Computed values

V3Mo (space group P4/mmm) | PBEsol | ρλ figure of merit for c-axis transport 4.082 10⁻¹⁶ Ω m²
Zr2PtPdGa2 (space group P-6m2) | PBEsol | ρλ figure of merit for c-axis transport 4.772 10⁻¹⁶ Ω m²
SrPtZn (space group P4/nmm) | PBEsol | ρλ figure of merit for c-axis transport 67.28 10⁻¹⁶ Ω m²
Ti4GaGe (space group P4/mmm), same cell size and shape as V4GaGe | PBEsol | ρλ figure of merit for c-axis transport 12.31 10⁻¹⁶ Ω m²
TaGe2 (space group P4/nmm) | r²SCAN | ρλ figure of merit for c-axis transport 48.10 10⁻¹⁶ Ω m² | relative total energy (P6222 phase taken as zero) 65.77 meV/atom
CaAuGaAl2 (space group I4mm) | r²SCAN | ρλ figure of merit for c-axis transport 14.23 10⁻¹⁶ Ω m²
LaMgPd2Zn (space group I-4m2) | r²SCAN | ρλ figure of merit for c-axis transport 15.36 10⁻¹⁶ Ω m²
Y2Cu3Zn (space group R-3m) | r²SCAN | ρλ figure of merit for c-axis transport 11.46 10⁻¹⁶ Ω m²
InSi5 (space group P4/mmm), same cell size and shape as InAl5 | r²SCAN | ρλ figure of merit for c-axis transport 11.22 10⁻¹⁶ Ω m²
AlB2 (space group P6/mmm) | PBEsol | ρλ figure of merit for c-axis transport 6.741 10⁻¹⁶ Ω m²
ZrInSi2 (space group P4/mmm), on the lattice of ZrInAl2 | PBEsol | ρλ figure of merit for c-axis transport 8.915 10⁻¹⁶ Ω m²
WAg5 (space group R32) | PBEsol (remark: doubtful: the cells may be in different spin or electronic states, so their differences needn't come from the stated change) | ρλ figure of merit for c-axis transport 9.569 10⁻¹⁶ Ω m²
TiC (space group P6/mmm), on the lattice of TiO | PBEsol | ρλ figure of merit for c-axis transport 5.156 10⁻¹⁶ Ω m²
Y2Al2Se (space group R-3m) | PBEsol | ρλ figure of merit for c-axis transport 38.70 10⁻¹⁶ Ω m² | VRH Poisson's ratio 0.231 | polycrystalline P-wave velocity 5.492 km s⁻¹ | isotropic aggregate VS 3.248 km s⁻¹ | ΘD (elastic) 380.3 K
ZrZnAl2 (space group P4/mmm) | r²SCAN | ρλ figure of merit for c-axis transport 14.33 10⁻¹⁶ Ω m²
BaAl2PtSi (space group I4mm) | r²SCAN | ρλ figure of merit for c-axis transport 27.45 10⁻¹⁶ Ω m²